In4GaNAs4 (I-4) by PET-OMAD-S (machine-learned potential) => Hill-averaged shear modulus G_H 30.16 GPa, isotropic Young's modulus in the Voigt–Reuss–Hill (VRH) scheme 78.36 GPa, elastic stiffness coefficient c11 99.43 GPa, elastic stiffness coefficient c12 43.46 GPa, elastic stiffness coefficient c13 52.04 GPa, elastic stiffness coefficient c33 91.29 GPa